pyrite-type CdSe2 (Pa-3), temperature: 300; DFT (PBEsol); PBEsol phonon thermal conductivity in the c direction at room temperature from the Boltzmann transport equation 1.34 W/mK
InSbSe (Pnma, orthorhombic), temperature: 600, bands: hse06, doping: 19; Boltzmann transport at a constant relaxation time (r2SCAN's bands fitted to HSE06's, with spin-orbit coupling); CRTA Seebeck coefficient α at nh = 10¹⁹ cm⁻³ and T = 600 K 402 uV/K; m*_cond (10¹⁹ holes/cm³, 600 K) 0.71 m_0; Nv*K* (p-type, 10¹⁹ cm⁻³, 600 K) 2.0; maximum p-type power factor at 600 K (τ = 10 fs) 20.2 μW/(cm K²); (S²σ)_max for hole doping along the highest-PF axis (CRTA, τ = 10 fs, T = 600 K) 25.5 μW/(cm K²); p-type power factor anisotropy at 600 K (best-axis peak over worst-axis value at the same doping) 1.8